We ran DFT-PBEsol on a sheet of NiFePBr (uniaxially strained in-plane by -1.6%, normal to a shortest lattice vector) and found that its a-axis length is 3.485 Å, its lattice constant b is 3.650 Å, its mean NN distance is 2.191 Å, its out-of-plane distance between the outermost atoms is 2.807 Å, its shortest Fe–neighbor distance in the first coordination shell is 2.165 Å and its longest Fe bond length in the first coordination shell is 2.533 Å.

When the manganese niobium phosphide MnNbP<sub>2</sub> [P-3m1] (at 1.5 GPa) is calculated with WC, the average DOS within approximately ±0.2 eV of the Fermi level is 0.563 states/eV per atom, the mean Fermi velocity ⟨v<sub>F</sub>⟩ is 3.151 10⁵ m/s, the spin polarisation near the Fermi level is -12.31 % and the largest single-site spin moment (m<sub>max</sub>) is 2.029 Bohr magnetons.